Computed values

Ta₃Mo₃Pt₂ [R32] / optB86b-vdW (remark: doubtful) / E_mix (ref. Mo₃Pt and Ta₃Pt, both Pm3̄n): -49.03 meV per atom